crystal; symmetry; case; theory; remark; result
an isolated pair of neutral K and Lu atoms; -; lowest electronic state found, spin-unrestricted; scalar-relativistic r2SCAN; -; "net number of unpaired electrons at 0.3 Å 2; net number of unpaired electrons at 0.35 Å 2; net number of unpaired electrons at 0.4 Å 2; net number of unpaired electrons at 0.45 Å 0.00; net number of unpaired electrons at 0.5 Å 0.00; net number of unpaired electrons at 0.6 Å 0.00"
the gas-phase dissociative electron attachment e⁻ + WCl4Br → WCl3Br⁻ + Cl; -; -; r2SCAN-D4//ωB97X-D3(BJ); not checked against measurements; 0 K thermochemical limit for the reaction 0.91 eV
fcc iridium; -; Ag–vacancy pair moving on the Ir sublattice, path: the lowest for long-range travel; PBEsol; this method missed its lab check; "lowest eigenvalue of the saddle-point elastic dipole tensor relative to the orientation-averaged ground state (positive for lattice expansion) -2.6 eV; intermediate principal component of the activation elastic dipole, saddle point minus orientation-averaged ground state (positive if it expands the crystal) 5.8 eV; highest principal value of the activation elastic dipole tensor (saddle point minus orientation-averaged ground state, positive for expansion) 20.3 eV"
gas-phase release of a singly charged oxygen cation from ReOF₂⁺ to form ReF₂; -; -; ωB97M-V//ωB97X-D3(BJ); "not checked against measurements; unsure, as CCSD(T) disagrees; a ground state's spin is unsure"; 0 K dissociation energy 10.86 eV
TaC; Fm-3m; randomly placed Cl atoms on C sites, 2.9 per 100 lattice sites, or 6% of the C sites; LDA on PBEsol geometries; -; electronic density of states at the Fermi energy, N(EF) 0.34 states/(eV atom)
reaction Co(tmeda)(C2H4)Cl* → Co(tmeda)Cl* + C2H4* on Al/Co-terminated CoAl(110); -; tmeda: tetramethylethylenediamine; rev-vdW-DF2; "this method missed its lab check; a pose with a barely broken bond is lower"; activation barrier relative to the adsorbed reactant 0.63 eV
gaseous Co(acac)2⁺; -; quintet, cation of: bis(acetylacetonato)cobalt; PBE0-D3(BJ)//ωB97X-D3(BJ); -; Eel(S = 0) − Eel(S = 2) 0.74 eV
Mn substituting for Al at the Σ3 (111)[1-10] symmetric tilt grain boundary in CsCl-type RuAl; -; 1.62 solute atoms per nm²; PBEsol; the solute's site lies off the boundary plane; Mn solute magnetic moment 2.68 μ_B